Simulation summary

r2SCAN+rVV10 gives Y4BiAsTe2 [P2/m] a colour CIELAB (L*) of 61, a colour CIELAB (a*) of -3, a colour CIELAB (b*) of -4 and a colour CIELAB (C*) of 4. HSE gives LiMnScCl$_6$ [P$\bar{3}$1c] a computed least direct gap of 4.88 eV. r²SCAN predicts that Mn$_3$Au$_5$ [P4/mmm] has a mean Bader charge (Mn) of 1.02 e and a mean Bader charge (Au) of -0.61 e. r2SCAN+rVV10 predicts that SbAsP$_2$ [Cm] has an elastic constant (C44) of 51.6 GPa, an elastic constant (C55) of 9.8 GPa, an elastic constant (C66) of 16.6 GPa, an elastic constant (C15) of -2.6 GPa, an elastic constant (C25) of -2.5 GPa and an elastic constant (C35) of 2.8 GPa.